Simulation summary

crystal  space group  method  result
AgSe  P63mc, #186  DFT (r2SCAN)  formation energy 0.09 eV per atom
Na2NbSbO6  R-3, #148  hybrid DFT (HSE06)  calculated band gap 4.36 eV